Computed values

crystal	symmetry	theory	electron DOS mass mde [mₑ]	effective density of states for electrons at T = 300 K [cm⁻³]	energy offset of the second conduction band from the first [eV]	effective hole mass [mₑ]	density of states effective mass of holes [mₑ]	valence-band effective DOS at 300 K [cm⁻³]
Al2Te3	Cc	r2SCAN+rVV10	3.2	1.4e+20	0.03	0.90	1.9	6.7e+19